We ran PBEsol on Zr replacing Nb (ZrNb) (site 3 of 4) in As1 Nb4 P3 in Pmm2, No. 25 (biaxial ε_∥ = -2% on (001) ≡ {001}_tet, 6.25% Zr) and found that its electronic DOS in a window of about ±0.4 eV centered on the Fermi energy is 0.369 states/eV per atom.